DFT results

Within r2SCAN meta-GGA, a Zn atom (bonded to 4 O; 3.92 Å from the defect) at an O vacancy (charge 0; the missing O was bonded to 1 In, 1 Ga and 2 Zn; nearest metals Ga at 1.7 Å, Zn at 1.7 Å, In at 2.6 Å, Zn at 2.8 Å and Ga at 3.7 Å) in amorphous InGaZnO4 (cooled at 3 K/ps) (remark: not checked against measurements; a learned potential made the glass; with the core hole its sign may differ) is found to have an initial-state Zn 1s binding-energy shift (relative to its element's mean in the defect-free film) of 0.18 eV and an initial-state Zn 1s binding-energy shift (relative to the same atom without the defect) of 0.04 eV.